compound & symmetry & case & method & near-Fermi-level density of states (DOS, window half-width ≈ 0.4 eV) [states/eV per atom] \\
\hline
Ga$_{2}$Au$_{2}$MgSr & P-3m1, #164 & indium-on-magnesium substitution (InMg), site fraction 1/9 & r²SCAN & 0.361 \\